## La<sub>2</sub>Pd<sub>4</sub>Sb<sub>3</sub>As (P-4m2), neutral La-site vacancy, 30-atom supercell, elemental reference states
MS1 results
remark: doubtful: it includes the strain energy of another functional's geometry
defect formation enthalpy ΔH<sub>f</sub>: 4.43 eV

## In<sub>4</sub>NP<sub>2</sub>As (Amm2), neutral O at an interstitial site, 32-atom supercell, elemental reference states
r²SCAN results
defect formation enthalpy ΔH<sub>f</sub>: -1.77 eV

## Ti<sub>10</sub>CuSb<sub>5</sub> (C2), neutral Ti-site vacancy (15-fold site), 32-atom supercell, elemental reference states
HSE06 results
remark: doubtful: it includes the strain energy of another functional's geometry
defect formation enthalpy ΔH<sub>f</sub>: 2.02 eV

## NbPt<sub>12</sub>Al<sub>3</sub> (P4/mmm), neutral Al-site vacancy (site 1 of 2), 32-atom supercell, elemental reference states
r²SCAN results
defect formation enthalpy ΔH<sub>f</sub>: 3.58 eV